Computed values

* AlN(0001), with three F for every four top Al atoms, Ti atom (bonded to 4 Cl, and to 2 F of the surface) of intact adsorbed TiCl4, coverage 1.00 per nm²: r²SCAN ΔSCF on r²SCAN+rVV10 geometries (remark: not checked against measurements; the slab has an unscreened polarization field; a bond of the surface opens; less sure, as electrons probably drifted into a level that the hole pulls down; less sure for a transition metal in a compound) shift in Ti 2p3/2 core ionisation energy relative to titanium attached to 4 Cl in TiCl<sub>4</sub> gas -0.04 eV, final-state component ΔE<sub>final</sub> of the Ti 2p3/2 shift from Ti bonded to 4 Cl in TiCl<sub>4</sub> gas -1.37 eV
* bare C54-phase TiSi<sub>2</sub>(001), surface Ti atom (bonded to 7 Si, and to N of the adsorbate; 0.2 Å above the adsorbate-free surface's top heavy atom; one of 2 alike) beside intact adsorbed Ta(NtBu)(NEt2)3, coverage 0.64 × 10¹⁴ cm⁻²: RPBE ΔSCF on r²SCAN+rVV10 geometries (remark: its lab check passed, but had no case like this; the thin slab distorts; the surface is metastable, as it has a lower form; partly dissociated, with a bond stretched by over 18%; at best metastable, as a reacted form is lower; a bond of the surface opens) XPS chemical shift of Ti 2p3/2 from the substrate component 0.68 eV
* TiN(100) (clean surface), surface Ti atom (bonded to 5 N, and to Si of the adsorbate; 0.1 Å below the adsorbate-free surface's top heavy atom) beside intact adsorbed SiI4, coverage 0.86 × 10¹⁴ cm⁻²: PBEsol ΔSCF on r²SCAN+rVV10 geometries (remark: its lab check passed, but had no case like this; partly dissociated, with a bond stretched by over 18%; at best metastable, as a reacted form is lower) XPS chemical shift of Ti 2p3/2 from the substrate component -0.14 eV
* hydroxylated anatase TiO<sub>2</sub>(001) slab with 4.7 terminally bound OH per nm² of surface, surface Ti atom (bonded to 5 O, and to O of the adsorbate; 1.6 Å below the adsorbate-free surface's top heavy atom) beside intact adsorbed H2O2, coverage 0.78 × 10¹⁴ cm⁻²: PBEsol ΔSCF on r²SCAN+rVV10 geometries (remark: the real surface's full reconstruction is left out; less sure for a transition metal in a compound) XPS chemical shift of Ti 2p3/2 from the substrate component 0.01 eV